1. HNMe2 adsorbed on Cu(100), with half a layer of Cl in fourfold hollows (c(2×2)), molecularly adsorbed at 0.99 per nm²: r2SCAN+rVV10 minimum nonbonded H(ads)···Cl(surf) distance 2.89 angstrom